{"formula": "Tl3TaS4", "sg": "I-43m", "case": "Mo-on-Ta substitution (MoTa), 1 of 4 replaced", "xc": "HSE06 hybrid DFT", "remark": "doubtful: it includes the strain energy of another functional's geometry", "substitution energy [eV]": 2.46}
{"formula": "NaRhSe2", "sg": "R3m", "case": "Cl substituting for Se (site 1 of 2), 25% Cl", "xc": "r2SCAN meta-GGA", "lattice parameter a [angstrom]": 3.746, "c lattice constant [angstrom]": 20.48, "doped-site bond distance d_avg, averaged over the 3 nearest neighbours [angstrom]": 2.710, "relative change in volume per atom [%]": 0.632}
{"formula": "Ta2PtAl3", "sg": "P63/mmc", "case": "(10-10) surface, 4.5 Å film", "xc": "r2SCAN meta-GGA", "density of electronic states g(E) within roughly 0.2 eV on either side of the Fermi level [states/eV per atom]": 0.907}
{"formula": "LaPd2GeSb", "sg": "P4/nmm", "case": "(110) facet, 6.7 Å thick layer", "xc": "HSE06 hybrid DFT", "calculated band gap Eg [eV]": 0.00}
{"formula": "Ta3Nb2C2N3", "sg": "P3m1", "case": "neutral N monovacancy (VN) (next to 6 Ta), 40-atom cell, μi = μi(pure element)", "xc": "optB88-vdW", "remark": "doubtful: it includes the strain energy of another functional's geometry", "ΔEf [eV]": 3.74}
{"formula": "Sr4LiAg3Te4F4", "sg": "I-42m", "xc": "GAM", "direction-averaged hole mass mh (harmonic mean) [m_0]": 0.512}
{"formula": "RuCuAl3", "sg": "I4mm", "xc": "TM", "density of electronic states g(E) within roughly 0.4 eV on either side of the Fermi level [states/eV per atom]": 0.298}
{"formula": "MgY3Cu8", "sg": "Cm", "case": "neutral Cu monovacancy (VCu) (site 1 of 4), 36-atom cell, μi = μi(pure element)", "xc": "HSE06 hybrid DFT", "remark": "doubtful: it includes the strain energy of another functional's geometry", "ΔEf [eV]": 1.15}
{"formula": "Cs2AuCuSe2", "sg": "C2/m", "case": "(010) facet, 5.4 Å thick layer", "xc": "r2SCAN meta-GGA", "surface energy per unit area [J/m^2]": 0.22}
{"formula": "CsBaIrH6", "sg": "F-43m", "xc": "WC", "remark": "doubtful", "me* [m_0]": 1.25}
{"formula": "ordered Hf0.5Ti0.5Ni2", "sg": "F-43m", "case": "Cu-on-Ni substitution (CuNi), 1 of 16 replaced", "xc": "r2SCAN meta-GGA", "lattice parameter a [angstrom]": 6.771, "doped-site bond distance d_avg, averaged over the 6 nearest neighbours [angstrom]": 2.403, "relative change in volume per atom [%]": 0.579}
{"formula": "Mo2Pd3", "sg": "I4/mmm", "xc": "r2SCAN-L", "remark": "doubtful: it includes the strain energy of another functional's geometry", "enthalpy of formation [eV per atom]": -0.01}